DFT results

* orthorhombic O4SbY (Cmmm, #65): vdW-DF-cx average electron effective mass 0.31 m₀
* monoclinic ordered Rb0.5Li0.5TlBr0.5Cl1.5 (Pm, #6): DFT-PBEsol average electron effective mass 0.81 m₀